Computed values

At the r²SCAN+D3(BJ) level, monoclinic NaLiN6 (P2/m) shows a mean electron effective mass of 1.19 m_e.
At the LDA level, monoclinic Nb3VO10 (Pm) (remark: doubtful) shows a mean electron effective mass of 1.13 m_e.
According to r²SCAN+rVV10, rhombohedral KCrSeTe (R3m) has a mean electron effective mass of 0.40 m_e.
At the LDA level, monoclinic MgZn2V2O8 (C2/m) (remark: doubtful) shows a mean electron effective mass of 3.76 m_e.